First-principles data

formula & symmetry & method & remark & formation energy [eV/atom] & measured \\
\hline
KPbCoH6 & #8 & RPA@r2SCAN & doubtful: it includes the strain energy of another functional's geometry & 0.05 & - \\
CoPtNi2Ag4 & #107 & MS-B86bl & doubtful: it includes the strain energy of another functional's geometry & 0.24 & - \\
Sb2PTe3 & #8 & rVV10 & - & 0.03 & - \\
CaLa3Pt2Si2 & Cm & r²SCAN & - & -0.97 & - \\
K2GeBr3Cl2I & #8 & PET-OMat-S (machine-learned potential) & - & -1.25 & - \\
ZnPbSn4N2 & #187 & rVV10 & - & 0.28 & - \\
TaW2 & #227 & DFT-LDA & - & 0.09 & - \\
MoRu3Co2 & #187 & RPA@PBEsol & doubtful: it includes the strain energy of another functional's geometry & 0.16 & - \\
Mo3Co3Ag2 & #25 & SevenNet-l3i5 (machine-learned potential) & - & 0.43 & - \\
Ru3Cu2Co2 & #12 & WC & doubtful: it includes the strain energy of another functional's geometry & 0.23 & - \\
Cr3Au & #65 & SevenNet-0 (machine-learned potential) & not the ground state & 0.12 & - \\
ThSi2-type BaGe2 & - & GGA-PBEsol & - & -0.55 & - \\
B-Ta2O5 & - & r²SCAN & - & -3.11 & Ta2O5 (phase not stated): formation enthalpy -489 kcal/mol, or -3.029 eV/atom (298 K) \\
Ta3SnSi & #65 & vdW-DF-cx & doubtful: it includes the strain energy of another functional's geometry & -0.17 & - \\
TiRhCoCd & #216 & GGA-PBEsol & - & -0.30 & - \\
C2H6Mg & #14 & rVV10 & - & -0.16 & - \\